ordered BeTe0.5Se0.5 (Pna2_1, #33); HSE; volume: 19.6 Å³/atom
YAlSe (P4/nmm, #129); r²SCAN; density: 4.55 g/cm³; energy above competing phases: 257 meV/atom; cohesive energy: 4.59 eV/atom; states at Fermi level: 0.61 per eV per atom